Calculated properties

Formula, Space group, System, Method, Remark, Result
Cs4FeWO8, P2_1/m, -, r2SCAN+U, -, formation energy -1.9 eV/atom
CsRbNi2Cr3O12, P2_13, temperature: 300, r2SCAN+U, without scattering by spins, lattice thermal conductivity in its best direction at 300 K by the Boltzmann equation in r2SCAN+U 1.04 W/(m K); mean lattice thermal conductivity with one isotope of each element at 300 K by the Boltzmann equation in r2SCAN+U 1.04 W/(m K); lattice thermal conductivity along a at 300 K by the Boltzmann equation in r2SCAN+U 1.04 W/(m K); lattice thermal conductivity along b at 300 K by the Boltzmann equation in r2SCAN+U 1.04 W/(m K); lattice thermal conductivity along c at 300 K by the Boltzmann equation in r2SCAN+U 1.04 W/(m K)
NaYCd2S4, P-3m1, -, r2SCAN, -, density 4.00 g/cm³; energy above competing phases 37 meV/atom; cohesive energy 3.83 eV/atom
Mg2TiO3, P-3m1, -, r2SCAN+U, -, largest atomic moment 1.21 μB; magnetisation 0.00 T